Within DFT-r2SCAN, an O atom (bonded to 1 Ga and 3 Zn; 2.89 Å from the defect) at interstitial H (charge -1; as a hydroxyl; nearest metals Zn at 2.5 Å, Zn at 2.7 Å, Zn at 2.8 Å, Zn at 2.8 Å and Ga at 3.0 Å) in amorphous InGaZnO_x (In/Ga/Zn molar ratio 1/1/4) (remark: such values missed their lab check; a learned potential made the glass; metals trap two of the electrons, and in HSE06 such forms are almost never as stable as charge +1) is found to have a ¹⁷O quadrupole coupling C_Q (eQV_zz/h) of -2.35 MHz and an EFG asymmetry parameter η of 0.89. An O atom (neighbours Ga at 1.85 Å (which has 4 O), Zn at 1.97 Å (3 O), Zn at 2.04 Å (5 O), Zn at 2.21 Å (4 O); 2.92 Å from the defect) at an O vacancy (charge 0; the missing O was bonded to 1 Ga and 3 Zn; nearest metals Ga at 1.6 Å, Zn at 1.6 Å, Zn at 2.1 Å, Zn at 2.4 Å and Ga at 3.4 Å) in amorphous In-Ga-Zn oxide (In:Ga:Zn = 1:3:6) was studied in DFT-r2SCAN (remark: such values missed their lab check; a learned potential made the glass), where its ¹⁷O quadrupole coupling C_Q (eQV_zz/h) equals -3.22 MHz and its EFG asymmetry parameter η equals 0.72. An O atom (bonded to 3 Ga at 1.86 to 1.88 Å) (the higher in coupling of 2 such) in amorphous InGaZnO_x (In/Ga/Zn molar ratio 1/4/1) (defect-free, melt-quenched sample 4) was studied in HSE06 on r2SCAN geometries (remark: such values missed their lab check; a learned potential made the glass), where its ¹⁷O quadrupole coupling C_Q (eQV_zz/h) equals 6.63 MHz. An O atom (bonded to 2 In and 1 Ga; 3.48 Å from the defect) at interstitial H (charge +1; as a hydroxyl; nearest metals Ga at 2.3 Å, Ga at 2.5 Å, Ga at 2.7 Å, In at 2.9 Å and In at 3.1 Å) in non-crystalline In-Ga oxide of metal composition In:Ga = 1:5 was studied in DFT-r2SCAN (remark: such values missed their lab check; a learned potential made the glass), where its ¹⁷O quadrupole coupling C_Q (eQV_zz/h) equals 6.21 MHz and its EFG asymmetry parameter η equals 0.50. Within DFT-r2SCAN, an O atom (bonded to 3 Ga; 2.89 Å from the defect) at an O vacancy holding two H (charge +2; as one H on metal and a hydroxyl; the missing O was bonded to 3 Ga; nearest metals Ga at 2.0 Å, Ga at 2.1 Å, Ga at 2.3 Å, Ga at 2.8 Å and Ga at 3.1 Å) in non-crystalline In-Ga oxide of metal composition In:Ga = 1:2 (remark: such values missed their lab check; a learned potential made the glass) is found to have a ¹⁷O quadrupole coupling C_Q (eQV_zz/h) of 5.79 MHz and an EFG asymmetry parameter η of 0.16. An O atom (neighbours Zn at 1.96 Å (which has 5 O), Zn at 1.99 Å (4 O), Zn at 2.01 Å (4 O), In at 2.08 Å (4 O); 2.57 Å from the defect) at an O vacancy holding one H (charge -1; as H on metal; the missing O was bonded to 2 In and 1 Zn; nearest metals In at 1.7 Å, Zn at 1.8 Å, In at 2.6 Å, Zn at 2.8 Å and In at 3.0 Å) in non-crystalline In-Zn oxide of metal composition In:Zn = 1:5 was studied in DFT-r2SCAN (remark: such values missed their lab check; a learned potential made the glass; it may ionize in a larger cell; metals trap two of the electrons, and in HSE06 such forms are almost never as stable as charge +1), where its ¹⁷O quadrupole coupling C_Q (eQV_zz/h) equals 1.27 MHz and its EFG asymmetry parameter η equals 0.21. An O atom (bonded to 1 In and 3 Zn; 3.92 Å from the defect) at an O vacancy holding one H (charge -1; as H on metal; the missing O was bonded to 1 In and 3 Zn; nearest metals Zn at 1.3 Å, In at 2.0 Å, Zn at 2.1 Å, Zn at 2.3 Å and Zn at 3.1 Å) in non-crystalline In-Zn oxide of metal composition In:Zn = 1:3 was studied in HSE06 on r2SCAN geometries (remark: such values missed their lab check; a learned potential made the glass; it may ionize in a larger cell; metals trap two of the electrons, and in HSE06 such forms are almost never as stable as charge +1), where its ¹⁷O quadrupole coupling C_Q (eQV_zz/h) equals -2.45 MHz. An O atom (bonded to 2 Ga at 1.80 to 1.97 Å) in non-crystalline Ga-Zn oxide of metal composition Ga:Zn = 5:1 (defect-free, melt-quenched sample 6) was studied in HSE06 on r2SCAN geometries (remark: such values missed their lab check; a learned potential made the glass), where its ¹⁷O quadrupole coupling C_Q (eQV_zz/h) equals 6.46 MHz. Within HSE06 on r2SCAN geometries, an O atom (neighbours Ga at 1.93 Å (which has 5 O), Ga at 1.95 Å (4 O), Zn at 2.01 Å (4 O), Zn at 2.22 Å (4 O); 2.64 Å from the defect) at an O vacancy (charge 0; the missing O was bonded to 1 Ga and 3 Zn; nearest metals Zn at 1.4 Å, Zn at 1.8 Å, Zn at 2.1 Å, Ga at 2.2 Å and Ga at 3.5 Å) in non-crystalline Ga-Zn oxide of metal composition Ga:Zn = 1:1 (remark: such values missed their lab check; a learned potential made the glass) is found to have a ¹⁷O quadrupole coupling C_Q (eQV_zz/h) of -2.41 MHz and an EFG asymmetry parameter η of 0.68. An O atom (bonded to 3 Ga; 2.35 Å from the defect) at interstitial H (charge -1; as a hydroxyl; nearest metals Ga at 2.5 Å, Ga at 2.5 Å, Ga at 2.6 Å, Ga at 3.0 Å and Ga at 3.1 Å) in non-crystalline Ga-Zn oxide of metal composition Ga:Zn = 2:1 was studied in HSE06 on r2SCAN geometries (remark: such values missed their lab check; a learned potential made the glass; metals trap two of the electrons; includes a lasting rearrangement of the glass), where its ¹⁷O quadrupole coupling C_Q (eQV_zz/h) equals 6.21 MHz. Within HSE06 on r2SCAN geometries, an O atom (bonded to 2 In and 1 Ga; 2.73 Å from the defect) at an O vacancy holding one H (charge -1; as H on metal; the missing O was bonded to 3 In and 1 Zn; nearest metals In at 1.9 Å, Zn at 2.2 Å, In at 2.3 Å, In at 2.5 Å and Ga at 3.2 Å) in amorphous InGaZnO_x (In/Ga/Zn molar ratio 4/1/1) (remark: such values missed their lab check; a learned potential made the glass; it may ionize in a larger cell; metals trap two of the electrons, and in HSE06 such forms are almost never as stable as charge +1) is found to have a ¹⁷O quadrupole coupling C_Q (eQV_zz/h) of 4.26 MHz. An O atom (bonded to 3 In and 1 Zn; 3.74 Å from the defect) at interstitial H (charge +1; as a hydroxyl; nearest metals Zn at 2.2 Å, In at 2.6 Å, In at 2.7 Å, In at 2.7 Å and In at 2.9 Å) in non-crystalline In-Zn oxide of metal composition In:Zn = 1:1 was studied in DFT-r2SCAN (remark: such values missed their lab check; a learned potential made the glass), where its ¹⁷O quadrupole coupling C_Q (eQV_zz/h) equals -3.10 MHz and its EFG asymmetry parameter η equals 0.60. An O atom (bonded to 1 Ga and 2 Zn at 1.81 to 1.93 Å) in non-crystalline Ga-Zn oxide of metal composition Ga:Zn = 1:2 (defect-free, melt-quenched sample 5) was studied in DFT-r2SCAN (remark: such values missed their lab check; a learned potential made the glass), where its ¹⁷O quadrupole coupling C_Q (eQV_zz/h) equals 4.12 MHz and its EFG asymmetry parameter η equals 0.27. An O atom (bonded to 4 In; 3.23 Å from the defect) at an O vacancy with one H 2.9 Å away (charge -1; as H on metal; the missing O was bonded to 2 In, 1 Ga and 1 Zn; the metals nearest to the vacant site are Ga at 1.4 Å, In at 2.0 Å, In at 2.2 Å, Zn at 2.4 Å and Ga at 3.2 Å) in amorphous In-Ga-Zn oxide (In:Ga:Zn = 3:1:1) was studied in HSE06 on r2SCAN geometries (remark: such values missed their lab check; a learned potential made the glass; the structure isn't a minimum in HSE06; it may ionize in a larger cell; metals trap two of the electrons, and in HSE06 such forms are almost never as stable as charge +1), where its ¹⁷O quadrupole coupling C_Q (eQV_zz/h) equals -2.76 MHz. Within DFT-r2SCAN, an O atom (bonded to 3 Ga; 2.80 Å from the defect) at an O vacancy holding two H (charge 0; as two H on metals; the missing O was bonded to 3 Ga; nearest metals Ga at 1.9 Å, Ga at 2.2 Å, Ga at 2.6 Å, Ga at 2.7 Å and Ga at 2.9 Å) in glassy Ga$_{2}$O$_{3}$ (remark: such values missed their lab check; a learned potential made the glass) is found to have a ¹⁷O quadrupole coupling C_Q (eQV_zz/h) of 4.79 MHz and an EFG asymmetry parameter η of 0.42. An O atom (bonded to 1 In, 1 Ga and 2 Zn; 3.80 Å from the defect) at interstitial H (charge +1; as a hydroxyl; nearest metals Zn at 2.3 Å, Ga at 2.5 Å, Ga at 2.6 Å, In at 2.6 Å and In at 2.9 Å) in amorphous In-Ga-Zn oxide (In:Ga:Zn = 2:1:3) was studied in HSE06 on r2SCAN geometries (remark: such values missed their lab check; a learned potential made the glass), where its ¹⁷O quadrupole coupling C_Q (eQV_zz/h) equals 2.55 MHz.